Within DD-r²SCAN, interstitial Fe in wurtzite GaN (P63mc) (net spin 4 μB at charge +2 and 3 μB at charge +1) (remark: from an extrapolated curve; such barriers missed their lab check, and real ones can be far lower) is found to have a classical barrier to hole trapping by the defect in charge state +1, from configuration-coordinate curves of 0.91 eV.
Substitutional O on the Sb site (O_Sb) in zinc-blende GaSb (F-43m) (net spin moment: 1 μB for charge 0, 0 μB for charge -1, metastable defect configuration for charge -1) was studied in HISS (remark: one charge is never the lowest (negative U); from an extrapolated curve; such barriers missed their lab check, and real ones can be far lower), where its classical barrier to hole trapping by the defect in charge state -1, from configuration-coordinate curves equals 0.08 eV.
Within HSE, a Re dopant on a Sn site in rutile SnO2 (net spin 2 μB at charge +1 and 3 μB at charge 0) (remark: from an extrapolated curve; such barriers missed their lab check, and real ones can be far lower) is found to have a classical barrier to hole trapping by the defect in charge state 0, from configuration-coordinate curves of 0.81 eV.
Within HSE, Al on Si's site next to N on Si's site in diamond cubic Si (Fd-3m) (net spin 0 μB at charge 0 and 1 μB at charge -1) (remark: such barriers missed their lab check, and real ones can be far lower) is found to have a classical barrier to electron trapping by the defect in charge state 0, from configuration-coordinate curves of 0.12 eV.
A N–Sn defect pair (N_O–Sn_Ga) in ZnGaInO4 (P2/m) (cation-ordered structure, O site coordinated by 2 Ga + 2 Zn, average distance 2.03 Å, total magnetic moment 1 μB for q = +1 and 0 μB for q = 0, metastable configuration for q = 0) was studied in HISS (remark: such barriers missed their lab check, and real ones can be far lower), where its classical barrier to electron trapping by the defect in charge state +1, from configuration-coordinate curves equals 0.13 eV, its ΔEb for e⁻ capture (Marcus), initial charge state +1 equals 0.13 eV, its classical barrier to hole trapping by the defect in charge state 0, from configuration-coordinate curves equals 0.22 eV and its Marcus barrier for valence-band hole capture by the 0 charge state equals 0.11 eV.
Ag on Ti's site in tetragonal SrTiO3 (I4/mcm) (net spin 0 μB at charge +1 and 1 μB at charge 0) was studied in HISS (remark: the same atoms are lower as another defect; one charge is never the lowest (negative U); the carrier changes its orbital on the way; depends on the cell's size; may include a distortion of the host itself; from an extrapolated curve; such barriers missed their lab check, and real ones can be far lower), where its classical barrier to electron trapping by the defect in charge state +1, from configuration-coordinate curves equals 0.51 eV.
A vacancy–H defect pair (V_O–H_i) in ZrHfO4 (Pc) (O site, 1 Hf + 2 Zr neighbours at a mean 2.11 Å, net moment 1 μB at charge -2 and 0 μB at charge -3) was studied in HSE (remark: such barriers missed their lab check, and real ones can be far lower), where its classical barrier to electron trapping by the defect in charge state -2, from configuration-coordinate curves equals 0.14 eV and its ΔEb for e⁻ capture (Marcus), initial charge state -2 equals 0.13 eV.
Within DD-r²SCAN, substitutional Ag on the Zr site (Ag_Zr) in monoclinic ZrO2 (μ_tot(q = -1) = 0 μB, μ_tot(q = -2) = 1 μB) (remark: the host also self-traps holes; such barriers missed their lab check, and real ones can be far lower) is found to have a classical barrier to hole trapping by the defect in charge state -2, from configuration-coordinate curves of 0.38 eV and a Marcus barrier for valence-band hole capture by the -2 charge state of 0.25 eV.
Within DD-r²SCAN, Ti on Hf's site next to interstitial N in monoclinic HfO2 (P21/c) (net spin 0 μB at charge +3 and 1 μB at charge +2, in a metastable form at charge +3) (remark: the host also self-traps holes; such barriers missed their lab check, and real ones can be far lower) is found to have a classical barrier to hole trapping by the defect in charge state +2, from configuration-coordinate curves of 0.00 eV and a Marcus barrier for valence-band hole capture by the +2 charge state of 0.00 eV.
Within DD-r²SCAN, a Zn–vacancy defect pair (Zn_In–V_In) in bixbyite In2O3 (In sites: CN = 6 to O, d_avg = 2.18 Å, and CN = 6 to O, d_avg = 2.19 Å, M = 0 μB (q = -2), 1 μB (q = -3), metastable at q = -2) (remark: one charge is never the lowest (negative U); a lower electronic state was found; the pair isn't bound at some charges; one vibration describes it poorly; such barriers missed their lab check, and real ones can be far lower) is found to have a classical barrier to electron trapping by the defect in charge state -2, from configuration-coordinate curves of 1.01 eV.
Substitutional Sb on the N site (Sb_N) in wurtzite AlN (P63mc) (net spin moment: 1 μB for charge +5, 0 μB for charge +4, metastable defect configuration for charge +4) was studied in HSE (remark: one charge is never the lowest (negative U); the spin is unsure; an unsure charge correction; such barriers missed their lab check, and real ones can be far lower), where its classical barrier to hole trapping by the defect in charge state +4, from configuration-coordinate curves equals 0.03 eV and its Marcus barrier for valence-band hole capture by the +4 charge state equals 0.02 eV.
S on O's site next to a vacancy of Ga in β-Ga2O3 (C2/m) (on the Ga site with 4 O neighbours at a mean 1.84 Å and the O site with 3 Ga neighbours at a mean 1.91 Å, net spin 1 μB at charge -2 and 0 μB at charge -3) was studied in HISS (remark: one charge is never the lowest (negative U); such barriers missed their lab check, and real ones can be far lower), where its classical barrier to electron trapping by the defect in charge state -2, from configuration-coordinate curves equals 0.12 eV and its ΔEb for e⁻ capture (Marcus), initial charge state -2 equals 0.12 eV.
Within HSE, Si on C's site in 3C-SiC (F-43m) (net spin 1 μB at charge +1 and 0 μB at charge 0) (remark: the carrier changes its orbital on the way; from an extrapolated curve; such barriers missed their lab check, and real ones can be far lower) is found to have a classical barrier to hole trapping by the defect in charge state 0, from configuration-coordinate curves of 0.00 eV.
P on Si's site next to interstitial H in α-quartz SiO2 (P3221) (net spin 0 μB at charge +2 and 1 μB at charge +1) was studied in HSE (remark: it has rearranged away from the named sites; one charge is never the lowest (negative U); the pair isn't bound at some charges; the carrier changes its orbital on the way; one vibration describes it poorly; such barriers missed their lab check, and real ones can be far lower), where its classical barrier to hole trapping by the defect in charge state +1, from configuration-coordinate curves equals 0.16 eV.
Substitutional C on the O site (C_O) in rock-salt MgO (μ_tot(q = 0) = 2 μB, μ_tot(q = -1) = 1 μB) was studied in DD-r²SCAN (remark: from an extrapolated curve; such barriers missed their lab check, and real ones can be far lower), where its classical barrier to electron trapping by the defect in charge state 0, from configuration-coordinate curves equals 1.12 eV and its ΔEb for e⁻ capture (Marcus), initial charge state 0 equals 1.13 eV.
Substitutional N on the O site (N_O) in rhombohedral AlLaO3 (μ_tot(q = 0) = 1 μB, μ_tot(q = -1) = 0 μB) was studied in r²SCAN (remark: such barriers missed their lab check, and real ones can be far lower), where its classical barrier to electron trapping by the defect in charge state 0, from configuration-coordinate curves equals 1.10 eV, its ΔEb for e⁻ capture (Marcus), initial charge state 0 equals 1.26 eV and its Marcus barrier for valence-band hole capture by the -1 charge state equals 0.03 eV.
An O-site vacancy (V_O) in rutile TiO2 (μ_tot(q = +2) = 0 μB, μ_tot(q = +1) = 1 μB) was studied in DD-r²SCAN (remark: depends on the cell's size; the host also self-traps holes; such barriers missed their lab check, and real ones can be far lower), where its classical barrier to hole trapping by the defect in charge state +1, from configuration-coordinate curves equals 1.75 eV.
Within HISS, a vacancy–O defect pair (V_Ge–O_i) in diamond-cubic Ge (Fd-3m) (μ_tot(q = -1) = 1 μB, μ_tot(q = -2) = 0 μB) (remark: such barriers missed their lab check, and real ones can be far lower) is found to have a classical barrier to electron trapping by the defect in charge state -1, from configuration-coordinate curves of 0.04 eV, a ΔEb for e⁻ capture (Marcus), initial charge state -1 of 0.03 eV and a Marcus barrier for valence-band hole capture by the -2 charge state of 0.70 eV.
Substitutional Ni on the Si site (Ni_Si) in sinoite (Si2N2O) (μ_tot(q = 0) = 4 μB, μ_tot(q = -1) = 3 μB) was studied in HSE (remark: the spin is unsure; from an extrapolated curve; such barriers missed their lab check, and real ones can be far lower), where its classical barrier to hole trapping by the defect in charge state -1, from configuration-coordinate curves equals 0.07 eV.
Within HISS, C on Si's site next to a vacancy of N in beta-Si3N4 (P63/m) (on the N site with 3 Si neighbours at a mean 1.74 Å, net spin 1 μB at charge 0 and 0 μB at charge -1, in a metastable form at charge 0) (remark: from an extrapolated curve; such barriers missed their lab check, and real ones can be far lower) is found to have a classical barrier to hole trapping by the defect in charge state -1, from configuration-coordinate curves of 2.25 eV.
Within HSE, substitutional Ge on the Y site (Ge_Y) in bixbyite Y2O3 (at the Y site with 6 O neighbors (average distance 2.28 Å), spin moment 1 μB in the -2 charge state and 0 μB in the -3 charge state) (remark: such barriers missed their lab check, and real ones can be far lower) is found to have a classical barrier to electron trapping by the defect in charge state -2, from configuration-coordinate curves of 0.08 eV and a ΔEb for e⁻ capture (Marcus), initial charge state -2 of 0.08 eV.
A vacancy of Sc in cubic Sc2O3 (Ia-3) (on the Sc site with 6 O neighbours at a mean 2.12 Å, net spin 1 μB at charge +2 and 0 μB at charge +1) was studied in HISS (remark: the same atoms are lower as another defect; the spin is unsure; may be a broken-symmetry spin state; such barriers missed their lab check, and real ones can be far lower), where its classical barrier to hole trapping by the defect in charge state +1, from configuration-coordinate curves equals 0.00 eV and its Marcus barrier for valence-band hole capture by the +1 charge state equals 0.00 eV.
Within HISS, N in an interstitial position (N_i) in α-Al2O3 (R-3c) (μ_tot(q = +3) = 0 μB, μ_tot(q = +2) = 1 μB) (remark: the same atoms are lower as another defect; the carrier changes its orbital on the way; such barriers missed their lab check, and real ones can be far lower) is found to have a classical barrier to hole trapping by the defect in charge state +2, from configuration-coordinate curves of 0.17 eV.
Within HISS, Ir on Si's site in zinc-blende SiGe (F-43m) (an ordered alloy, net spin 1 μB at charge 0 and 0 μB at charge -1) (remark: the same atoms are lower as another defect; the spin is unsure; from an extrapolated curve; such barriers missed their lab check, and real ones can be far lower) is found to have a classical barrier to electron trapping by the defect in charge state 0, from configuration-coordinate curves of 0.04 eV and a classical barrier to hole trapping by the defect in charge state -1, from configuration-coordinate curves of 0.89 eV.